Computed values

Compound, Case, Method, Remark, Result
adsorbed Si₂H₆ on bare Ru(0001), "coverage 0.99 per nm², reacted: split into Si2H2 (on Ru) and 4 × H (on Ru), 4 Si-H bonds opened", r²SCAN+rVV10, -, "ΔE_c,nl on adsorption (nonlocal dispersion term) -0.57 eV"
H₂S on the unpassivated (10-10) face of wurtzite ZnO, "coverage 0.75 per nm², reacted: split into SH (on Zn) and H (on O), 1 S-H bond opened", r²SCAN+rVV10, -, "ΔE_c,nl on adsorption (nonlocal dispersion term) -0.16 eV"
"ZnEt2 adsorbed on fluorinated anatase TiO2(101), with 5.2 terminal F and 5.2 bridging F per nm²", "coverage 0.86 per nm², intact", r²SCAN+rVV10, "the gap nearly closes, so it's sensitive to the cell and method", "ΔE_c,nl on adsorption (nonlocal dispersion term) -0.39 eV"
H/rutile-SnO₂(110) (clean surface), coverage 0.78 per nm², r²SCAN+rVV10, "a self-trapped state could be lower; the gap nearly closes, so it's sensitive to the cell and method", "ΔE_c,nl on adsorption (nonlocal dispersion term) -0.04 eV; ΔZPE of adsorption 0.29 eV; largest harmonic wavenumber of the adsorbed species 3717 1/cm"
Ga(CH3)3 on the clean Rh (111) face, "coverage 1.01 per nm², reacted: split into GaCH3 (on Rh) and 2 × CH3 (on Rh), 2 Ga-C bonds opened", r²SCAN+rVV10, -, "ΔE_c,nl on adsorption (nonlocal dispersion term) -0.67 eV"
F2 adsorbed on bare β-Ga2O3(010), "coverage 0.73 per nm², reacted: split into 2 × F (on Ga), 1 F-F bond opened", r²SCAN+rVV10, "the program warned about an electronic state; the gap nearly closes, so it's sensitive to the cell and method; the surface is metastable, as it has a lower form", "ΔE_c,nl on adsorption (nonlocal dispersion term) -0.11 eV"
F₂ adsorbate on a clean MgO(100) substrate, "coverage 0.71 per nm², reacted: split into 2 × F (on Mg), 1 F-F bond opened", r²SCAN+rVV10, -, "ΔE_c,nl on adsorption (nonlocal dispersion term) -0.10 eV"
AlCl3 adsorbed on bare Ta(110), "coverage 0.81 per nm², reacted: split into Al (on Ta) and 3 × Cl (on Ta), 3 Al-Cl bonds opened", r²SCAN+rVV10, -, "ΔE_c,nl on adsorption (nonlocal dispersion term) -0.65 eV"
In(NMe2)3 adsorbed on α-cristobalite SiO2(101) with 4.9 single silanols per nm², "coverage 0.61 per nm², reacted: InC6H20N3 (with H2 from the surface, on O)", r²SCAN+rVV10, -, "ΔE_c,nl on adsorption (nonlocal dispersion term) -0.58 eV"
F₂ on bare alpha-Al₂O₃(0001), "coverage 0.73 per nm², reacted: split into 2 × F (on Al), 1 F-F bond opened", r²SCAN+rVV10, "the gap nearly closes, so it's sensitive to the cell and method", "ΔE_c,nl on adsorption (nonlocal dispersion term) -0.06 eV"
SiH2I2 adsorbed on bare Mo(110), "coverage 0.89 per nm², reacted: split into Si (on Mo), 2 × H (on Mo) and 2 × I (on Mo), 2 Si-H and 2 I-Si bonds opened", r²SCAN+rVV10, -, "ΔE_c,nl on adsorption (nonlocal dispersion term) -0.74 eV"
clean p(2×2) Si(100) with tilted (buckled) surface dimers and adsorbed H₂Se, "coverage 0.85 per nm², reacted: split into SeH (on Si) and H (on Si), 1 Se-H bond opened", r²SCAN+rVV10, -, "ΔE_c,nl on adsorption (nonlocal dispersion term) -0.14 eV"
HCl adsorbed on bare AlN(10-10), "coverage 1.08 per nm², reacted: split into Cl (on Al) and H (on N), 1 Cl-H bond opened", r²SCAN+rVV10, -, "ΔE_c,nl on adsorption (nonlocal dispersion term) -0.13 eV"
O₂ adsorbed at the bare TiN(111) surface terminated by Ti atoms, "coverage 1.08 per nm², reacted: split into 2 × O (on Ti), 1 O-O bond opened", r²SCAN+rVV10, the slab's magnetism is unchecked; the slab's magnetism is probably much exaggerated, "ΔE_c,nl on adsorption (nonlocal dispersion term) -0.16 eV"
XeF₂ adsorbate on a clean NiAl(110) substrate, "coverage 1.08 per nm², reacted: split into Xe (unbound) and 2 × F (on Al), 2 Xe-F bonds opened", r²SCAN+rVV10, -, "ΔE_c,nl on adsorption (nonlocal dispersion term) -0.21 eV"
adsorbed Cl₂ on bare Ir(111), "coverage 0.98 per nm², reacted: split into 2 × Cl (on Ir), 1 Cl-Cl bond opened", r²SCAN+rVV10, -, "ΔE_c,nl on adsorption (nonlocal dispersion term) -0.41 eV"
"ClF₃ on unpassivated CoSi₂(111), Si-Co-Si trilayer-terminated", "coverage 0.91 per nm², reacted: split into Cl (on Si) and 3 × F (on Si), 3 Cl-F bonds opened", r²SCAN+rVV10, "distant slab atoms move, so it may depend on the cell's size", "ΔE_c,nl on adsorption (nonlocal dispersion term) -0.39 eV"
CO on hydroxylated bixbyite In₂O₃(111) with 3.4 bridging OH per nm², "coverage 0.56 per nm², intact", r²SCAN+rVV10, "at best metastable, as a reacted form is lower in r2SCAN+rVV10; a bond of the surface opens", "ΔE_c,nl on adsorption (nonlocal dispersion term) -0.20 eV; ΔZPE of adsorption 0.11 eV; largest harmonic wavenumber of the adsorbed species 1538 1/cm"
Mo(NMe2)4 adsorbed on bare monoclinic WO3(001), "coverage 0.92 per nm², intact", r²SCAN+rVV10, "the gap nearly closes, so it's sensitive to the cell and method", "ΔE_c,nl on adsorption (nonlocal dispersion term) -0.78 eV"
"AlMe2Cl adsorbed on fluorinated rutile GeO2(110), with 5.6 terminal F and 5.6 bridging F per nm²", "coverage 0.93 per nm², intact", r²SCAN+rVV10, "the gap nearly closes, so it's sensitive to the cell and method; at best metastable, as a reacted form is lower in r2SCAN+rVV10", "ΔE_c,nl on adsorption (nonlocal dispersion term) -0.32 eV"
SnCl4 adsorbed on bare W(110), "coverage 0.88 per nm², reacted: split into Sn (on W) and 4 × Cl (on W), 4 Sn-Cl bonds opened", r²SCAN+rVV10, -, "ΔE_c,nl on adsorption (nonlocal dispersion term) -0.95 eV"
adsorbed SiH₄ on bare Nb(110), "coverage 0.81 per nm², reacted: split into SiH (on Nb) and 3 × H (on Nb), 3 Si-H bonds opened", r²SCAN+rVV10, -, "ΔE_c,nl on adsorption (nonlocal dispersion term) -0.27 eV"
HCl on hydroxylated monoclinic ZrO₂(-111) with 4.5 bridging OH per nm², "coverage 0.75 per nm², reacted: split into Cl (on Zr) and H (on O), 1 Cl-H bond opened", r²SCAN+rVV10, -, "ΔE_c,nl on adsorption (nonlocal dispersion term) -0.14 eV"
"atomic O adsorbed on diamond(100)-(2×1), with one H on each dimer atom", "coverage 0.99 per nm², reacted: OH (with H from the surface, on C)", r²SCAN+rVV10, -, "ΔE_c,nl on adsorption (nonlocal dispersion term) -0.10 eV"
clean p(2×2) Ge(100) with tilted (buckled) surface dimers and adsorbed F₂, "coverage 0.78 per nm², reacted: split into 2 × F (on Ge), 1 F-F bond opened", r²SCAN+rVV10, -, "ΔE_c,nl on adsorption (nonlocal dispersion term) -0.07 eV"
adsorbed SbI₃ on bare Cu(111), "coverage 1.14 per nm², reacted: split into Sb (on Cu) and 3 × I (on Cu), 3 I-Sb bonds opened", r²SCAN+rVV10, -, "ΔE_c,nl on adsorption (nonlocal dispersion term) -0.97 eV"
GaMe3 adsorbed on bare Pt(111), "coverage 0.94 per nm², reacted: split into GaCH3 (on Pt) and 2 × CH3 (on Pt), 2 Ga-C bonds opened", r²SCAN+rVV10, -, "ΔE_c,nl on adsorption (nonlocal dispersion term) -0.59 eV"
GeH₄ adsorbate on a clean RuAl(110) substrate, "coverage 1.00 per nm², reacted: split into GeH2 (on Ru) and 2 × H (on Ru), 2 Ge-H bonds opened", r²SCAN+rVV10, -, "ΔE_c,nl on adsorption (nonlocal dispersion term) -0.28 eV"
adsorbed O₃ on bare Ti(0001), "coverage 0.84 per nm², reacted: split into 3 × O (on Ti), 2 O-O bonds opened", r²SCAN+rVV10, the slab's magnetism is unchecked; the slab's magnetism is probably much exaggerated, "ΔE_c,nl on adsorption (nonlocal dispersion term) -0.23 eV"
adsorbed SiI₄ on bare Co(0001), "coverage 1.19 per nm², reacted: split into Si (on Co) and 4 × I (on Co), 4 I-Si bonds opened", r²SCAN+rVV10, -, "ΔE_c,nl on adsorption (nonlocal dispersion term) -1.23 eV"
HF on unterminated 4H-SiC(11-20), "coverage 0.93 per nm², reacted: split into F (on Si) and H (on C), 1 F-H bond opened", r²SCAN+rVV10, -, "ΔE_c,nl on adsorption (nonlocal dispersion term) -0.08 eV"
SiH₂I₂ on the clean Ta-terminated (0001) surface of θ-TaN, "coverage 1.12 per nm², reacted: split into SiH2 (on Ta) and 2 × I (on Ta), 2 I-Si bonds opened", r²SCAN+rVV10, "the surface is metastable, as it has a lower form", "ΔE_c,nl on adsorption (nonlocal dispersion term) -0.76 eV"